Calculated properties

According to rev-vdW-DF2, the cyclo[CH<sub>2</sub>CH<sub>2</sub>CH<sub>2</sub>CH<sub>2</sub>CH<sub>2</sub>CH<sub>2</sub>CH<sub>2</sub>CH] surface species on rhodium (100) has a net adsorbate charge (Bader partitioning of the electron density) of -0.05 e, a ΔΦ upon adsorption (1 adsorbate per 1.16 nm²) of -0.85 eV and a top harmonic vibrational frequency of the adsorbed species of 2963 1/cm.